First-principles data

1. an In vacancy near the interface of HfO2 on In-terminated InAs(001), 6.7 Å into the InAs from interface 2, the lower cation-terminated (001) face of InAs against HfO2, at a site bonded to 4 As: HISS (remark: one site in one model; one charge is only metastable; the defect moves or rebonds away from this site; the same calculation in HSE06 missed its lab check) transition level above valence band of InAs (+3/+2) 0.72 eV, transition level above valence band of InAs (+2/+1) -0.04 eV, transition level above valence band of InAs (+1/0) 1.04 eV, transition level above valence band of InAs (+1/-3) 0.72 eV
2. H_i near the Al2O3/InAs(001) interface with In termination, 7.1 Å into the InAs from interface 1, the upper cation-terminated (001) face of InAs against Al2O3, bonded to 1 As at charge +1, bonded to 1 In at charge -1: HSE06 (remark: one site in one model; one charge is only metastable; its depth differs with its charge; this method missed its lab check) transition level above valence band of InAs (+1/-1) 0.91 eV, transition level below conduction band of InAs (+1/-1) -0.66 eV, transition level above valence band of amorphous Al2O3 (+1/-1) 3.28 eV, transition level below conduction band of amorphous Al2O3 (+1/-1) 2.16 eV, transition level above valence band of InAs (0/-1) 0.48 eV, transition level below conduction band of InAs (0/-1) -0.24 eV